Computed values

Calculations on a neutral N vacancy (site 1 of 2) in orthorhombic MgSiN2 (space group Pna21) (32-atom cell) with DFT (LDA) yield a total magnetization of the cell of 1 μB and a largest atomic spin magnetic moment of 0.271 μB.
With DFT (r2SCAN), we obtain for an As_Te center (next to 3 Cd and 1 Mg) in MgCdTe2 (space group P3m1) (1 out of 18) (remark: doubtful) a total magnetization of the cell of 0.498 μB and a largest atomic spin magnetic moment of 0.090 μB.
With DFT (PBEsol), we obtain for a S_Br center in cubic antiperovskite trisodium oxybromide (dopant: S, 25%) a total magnetization of the cell of 1 μB and a largest atomic spin magnetic moment of 0.283 μB.
With DFT (PBEsol), we obtain for B substituting for Ge (site 1 of 2) in SiGe3O8 (space group Immm) (16.7% B) (remark: doubtful: the moment doesn't fit the electron count, so bands are partly filled on this k-mesh) a total magnetization of the cell of 0.782 μB and a largest atomic spin magnetic moment of 0.197 μB.